Calculated properties

| Compound | System | Theory | Remark | Result |
|---|---|---|---|---|
| a-SiO2 with an OH site density of 4.1 sites/nm² | reaction O-H* + SiH2I2 → O-SiH2I* + HI at a full inhibitor layer of (dimethylamino)trimethylsilane (bound by SiMe3(NMe2) + H* → SiC3H9* + C2H7N; 2.8 per nm²), less one molecule per cell,, 1.45 nm² supercell, gas pressure 10 Pa | transition-state theory on HSE06-D3(BJ)//r²SCAN+rVV10 | not checked against measurements; from a constrained structure, not a true saddle; one patch of a glass that a learned potential made; the slab has a lower form; with estimated vibrations | Arrhenius parameter Ea for the rate constant from the adsorbed state at 400 °C 0.90 eV; log10 of the first-order rate constant for reaction of the adsorbed species, in s⁻¹, at 400 °C 5.3; log10(k_−1/s⁻¹) for the reverse step at 400 °C 5.4; log10 of the probability of reaction per gas-surface collision at 400 °C -7.4 |
| W(110)-(2×1)-O (0.5 ML, threefold hollow sites) | reaction MoO2Cl2 → MoO2Cl* + Cl* at a full inhibitor layer of aniline (bound by aniline → C6H6N* + ½ H2; 3.5 per nm²), less one molecule per cell,, 1.70 nm² supercell, gas pressure 10 Pa | transition-state theory on rev-vdW-DF2//r²SCAN+rVV10 | not checked against measurements; an unconfirmed saddle; with estimated vibrations | log10 of the first-order rate constant for reaction of the adsorbed species, in s⁻¹, at 400 °C 9.4 |
| bare Co(0001) slab | reaction Co(CO)3(NO) → O* + C3CoNO3*, 0.84 nm² surface unit cell | RPBE//r²SCAN+rVV10 | r2SCAN+rVV10 missed its lab check on barriers | activation barrier from the adsorbed state 0.84 eV; ETS relative to the separated reactants 0.23 eV |
| a-Si3N4 with 4.3 F/nm² and 4.3 NH/nm² | reaction Ru(dmbd)(CO)3 → RuC9H10O3* (in which the surface's Si-N bond parts; Ru(dmbd)(CO)3 = tricarbonyl(2,3-dimethylbutadiene)ruthenium), 1.16 nm² surface unit cell | HSE06-D3(BJ)//r²SCAN+rVV10 | not checked against measurements; its edge-sharing tetrahedra may be unusually reactive; one patch of a glass that a learned potential made; the slab has a lower form | reaction energy from the separated reactants to the adsorbed products -0.52 eV |
| bare Ru(0001) | reaction Ru(EtCp)2 → C14H17Ru* + H* (by C-H scission; Ru(EtCp)2 = bis(ethylcyclopentadienyl)ruthenium) at a full inhibitor layer of FC6H4NH2 (bound by FC6H4NH2 → C6H5NF* + ½ H2; 2.5 per nm²), less one molecule per cell,, 1.57 nm² cell | rev-vdW-DF2//r²SCAN+rVV10 | not checked against measurements | ETS relative to the separated reactants -0.12 eV; activation barrier from the adsorbed state 0.75 eV; transition-state energy difference between the inhibited and uninhibited surfaces (inhibited − uninhibited, each at its best site) 1.71 eV; reaction energy from the separated reactants to the adsorbed products -0.77 eV |
| bare Cu(111) slab | reaction [CHO2]* + Ru(tmm)(CO)3 → [CHO2]Ru(tmm)(CO)2* + CO (Ru(tmm)(CO)3 = tricarbonyl(trimethylenemethane)ruthenium) at a full inhibitor layer of HCOOH (bound by HCOOH → CHO2* + ½ H2; 6.7 per nm²), less one molecule per cell,, 1.48 nm² supercell, gas pressure 10 Pa | transition-state theory on rev-vdW-DF2//r²SCAN+rVV10 | not checked against measurements; with estimated vibrations | lg(r_net / s⁻¹) per site, competing pathways excluded, T = 150 °C -13.7; lg(r_net / s⁻¹) per site, competing pathways excluded, T = 250 °C -11.3; lg(r_net / s⁻¹) per site, competing pathways excluded, T = 350 °C -9.6 |
| amorphous HfO2 with 6.7 F per nm² | reaction MoO2Cl2 → MoO2Cl* + Cl* at a full inhibitor layer of butanethiol (bound by BuSH + F* → C4H9S* + HF; 4.2 per nm²), 1.19 nm² cell | r²SCAN+rVV10 | not checked against measurements; from a constrained structure, not a true saddle; one patch of a glass that a learned potential made; the slab has a lower form | ETS relative to the separated reactants 0.29 eV; activation barrier from the adsorbed state 1.28 eV; transition-state energy difference between the inhibited and uninhibited surfaces (inhibited − uninhibited, each at its best site) 1.23 eV |
| bare Mo(110) slab | reaction InCp → In* + C5H5* (InCp = (cyclopentadienyl)indium) at a full inhibitor layer of aniline (bound by aniline → C6H6N* + ½ H2; 2.6 per nm²), less one molecule per cell,, 1.54 nm² surface unit cell | r²SCAN+rVV10 | - | net Bader charge of the reacting In atom at the TS 0.37 e |
| wz-CoO(0001) with 5.7 bridging OH nm⁻², as a model of the native oxide on cobalt | reaction Ru(tmm)(CO)3 → C7H5O3Ru* + H* (by C-H scission; Ru(tmm)(CO)3 = tricarbonyl(trimethylenemethane)ruthenium) at a full inhibitor layer of ethanol (bound by EtOH + OH* → C2H5O* + H2O; 5.7 per nm²), 1.40 nm² surface unit cell | r²SCAN+rVV10 | an unconfirmed saddle; the inhibitors move aside, over an unknown barrier | reacting H–O bond distance at the saddle point 1.17 angstrom; reacting C–Co bond distance at the saddle point 2.15 angstrom; reacting C–H bond distance at the saddle point 1.52 angstrom; reacting O–Co bond distance at the saddle point 2.09 angstrom |
| clean TiN(100) | (1,3-cyclohexadiene)(p-cymene)ruthenium adsorbed on a full inhibitor layer of bis(dimethylamino)dimethylsilane (bound by SiMe2(NMe2)2 → SiC4H12N* + C2H6N*; 1.1 per nm²), less one molecule per cell,, 1.78 nm² surface unit cell | rev-vdW-DF2//r²SCAN+rVV10 | not checked against measurements | ΔE_ads for the molecularly adsorbed state (negative = stable) -1.13 eV |
| a-Al2O3 with an OH site density of 7.2 sites/nm² | reaction [C8H17O3P]H* + MoO2Cl2 → [C8H17O3P]MoO2Cl* + HCl at a full inhibitor layer of octylphosphonic acid (bound by OctPO3H2 → OctPO3H2*; 4.5 per nm²), less one molecule per cell,, 1.11 nm² surface unit cell | optB88-vdW//r²SCAN+rVV10 | not checked against measurements; a chelated product may be lower; one patch of a glass that a learned potential made; the reference layer relaxed to a lower form; the slab has a lower form | ΔE, separated reactants → separated products 0.21 eV |
| hydroxylated wz-ZnO(0001) slab with a bridging OH surface density of 5.6 nm⁻² | reaction C6H6N* + H* → aniline at a full inhibitor layer of aniline (bound by aniline + OH* → C6H6N* + H2O; 4.9 per nm²), 1.44 nm² surface unit cell | transition-state theory on r²SCAN+rVV10 | this method missed its lab check on layers' densities and losses; the initial surface has a lower form; the polar slab has an unscreened field | forward activation energy from the Arrhenius equation at 250 °C 1.73 eV; common logarithm of the preexponential factor (in s⁻¹) of the forward rate constant at 250 °C 13.0; log10 of the first-order rate constant of the forward reaction in s⁻¹ at 250 °C -3.7 |
| amorphous WO3, OH coverage 4.1 nm⁻² (native WOx model) | HfCl4 adsorbed on a full inhibitor layer of trimethoxy(propyl)silane (bound by Si(nPr)(OMe)3 + H* → SiC5H13O2* + CH4O; 2.0 per nm²), less one molecule per cell,, 1.46 nm² surface unit cell | optB88-vdW//r²SCAN+rVV10 | not checked against measurements; one patch of a glass that a learned potential made | ΔE_ads for the molecularly adsorbed state (negative = stable) -1.59 eV |
| (3 OH + 1 H2O) per 4 top Ga atoms on GaN(0001) | reaction Mo(CO)6 → Mo(CO)5* + CO, 1.05 nm² surface unit cell | HSE06-D3(BJ)//r²SCAN+rVV10 | not checked against measurements; the polar slab has an unscreened field; the slab has a lower form | reaction energy from the separated reactants to the adsorbed products 0.25 eV; ΔE, separated reactants → separated products 0.45 eV; desorption energy E_des of the gas-phase product 0.20 eV |
| distorted bare cubic TaN(100) surface | reaction Ru(dmbd)(CO)3 → C9H9O3Ru* + H* (by C-H scission, with the H going to the surface's N; Ru(dmbd)(CO)3 = tricarbonyl(2,3-dimethylbutadiene)ruthenium), 1.54 nm² surface unit cell | r²SCAN+rVV10 | this method missed its lab check on barriers; a structure isn't fully relaxed; includes a rearrangement of the surface; its electronic state is in doubt; the adsorbed molecule has a nearly broken bond; the ideal slab's distortion is peculiar to this cell | activation barrier from the adsorbed state 1.94 eV |
| Si(100)-(2×1), with one NH2 and one H on each dimer, and every NH2 on the same side of the row | MoCl5 adsorbed on a full inhibitor layer of butanethiol (bound by BuSH + NH2* → C4H9S* + NH3; 3.4 per nm²), 1.18 nm² cell | optB88-vdW//r²SCAN+rVV10 | not checked against measurements | ΔE_ads for the molecularly adsorbed state (negative = stable) -0.87 eV |